First-principles data

- monoclinic Rb2Li2USe4 (C2/m, No. 12): r²SCAN+rVV10 band centre from the valence band top (filled shells, Se 4p) -2.14 eV
- Sc8GaTe3 (Pm): DFT-r2SCAN computed band gap 0.0 eV
- tetragonal MgPd5Te (P4/mmm, No. 123): DFT-r2SCAN mean interband ε2 from 800 to 2500 nm 46
- PdSb2 (Pnnm): DFT-r2SCAN absorption of a small sphere in water (400 to 700 nm) 11 μm²/μm³, absorption of a small sphere in water (700 to 1350 nm) 4.1 μm²/μm³
- La8NiAu2 (C2/m): DFT-r2SCAN computed band gap 0.0 eV
- NbPt6Zn (P4/mmm): DFT-r2SCAN computed band gap 0.0 eV
- orthorhombic RbLa2AgS4 (Cmcm, No. 63): r²SCAN with spin–orbit coupling valence spin splitting 0.00 meV, valence spin splitting coefficient α 0.00 eV Å, conduction spin splitting 0.00 meV, conduction spin splitting coefficient α 0.00 eV Å
- monoclinic Sr2CoN2 (C2/m, No. 12): DFT-r2SCAN elastic constant (C44) 19.8 GPa, elastic constant (C55) 23.2 GPa, elastic constant (C66) 23.5 GPa, elastic constant (C15) 8.0 GPa, elastic constant (C25) -4.4 GPa, elastic constant (C35) 19.1 GPa